r2SCAN+rVV10 run on Si(100)-(2×1), with one OH and one H on each dimer, and every OH on the same side of the row, Cl atom (bonded to In; one of 3 alike) of intact adsorbed InCl3, coverage 0.85 per nm² (remark: the surface is metastable, as it has a lower form) finished: bonded Cl–In distance = 2.32 angstrom, z coordinate relative to the highest non-hydrogen atom of the slab without adsorbate = 3.2 angstrom